First-principles data

At the r2SCAN level, Co$_3$Sn$_7$ (space group Im-3m) shows a density of states within about 0.4 eV of the Fermi energy of 0.417 states/eV per atom.
At the HSE06 level, Zr substituting for Ti in TiTaWAl (space group F-43m) (1 in 8) shows a density of states within about 0.4 eV of the Fermi energy of 0.370 states/eV per atom.
According to HSE06, a (1 0 0)-oriented Zr$_2$TiGeO$_8$ surface (space group Imm2) (9.9 Å thin film) has a mean nearest-neighbour distance of 1.899 Å, a film thickness (nucleus to nucleus) of 9.127 Å and a smallest interatomic separation of 1.800 Å.
At the LDA (VWN) level, a (11-20)-oriented Pt$_2$CuZn surface (space group R-3m) (8.3 Å thin film) shows a calculated band gap of 0.00 eV.
According to PBEsol, YScAu$_2$Ge$_2$ (space group P3m1) (remark: doubtful: the average over energy may be far from the value at the Fermi level itself, and can even change the other way) has a density of states within about 0.4 eV of the Fermi energy of 0.350 states/eV per atom.
According to vdW-DF-cx, TiAuAl$_2$ (space group P4/mmm) has a density of states within about 0.4 eV of the Fermi energy of 0.491 states/eV per atom.
According to r2SCAN+D3(BJ), a sheet of SnSSe (space group P2/m) (2 layers) has an EA of 5.22 eV.
At the r2SCAN level, manganese substituting for copper ($\mathrm{Mn_{Cu}}$) in Zr$_2$Cu$_2$Si$_2$AsP (space group P4mm) (1/8 substitution) shows a density of states within about 0.4 eV of the Fermi energy of 0.214 states/eV per atom, a spin polarization around the Fermi energy of -22.15 %, a total magnetization of the cell of 3.331 Bohr magnetons and a maximum site-projected spin moment of 3.068 Bohr magnetons.
At the LDA level, AgInSe$_2$ (space group R-3m) shows a density of states within about 0.2 eV of the Fermi energy of 0.366 states/eV per atom and a Fermi-surface average of v$_F$ of 4.284 10⁵ m/s.
According to PBEsol, a (1 1 0)-oriented La$_2$IrPd surface (space group P4/mmm) (7.6 Å thin film) has a specific surface energy of 0.93 J/m².
According to r2SCAN+rVV10, Mo$_8$AlCdGe$_2$C$_4$ (space group Imm2) (remark: doubtful: it includes the strain energy of another functional's geometry) has a heat of formation of -0.09 eV atom⁻¹.
According to PBEsol, Ag$_3$CdHg$_2$P$_3$S$_{12}$ (space group C2) has a formation energy referenced to the I-4 phases of AgHgPS$_4$ and AgCdPS$_4$ of -0.070 meV atom⁻¹.